[r2SCANh] AgMg2InTe4 [I-42m]: computed least direct gap = 2.18 eV, density = 4.80 g/cm³, energy above competing phases = 6 meV/atom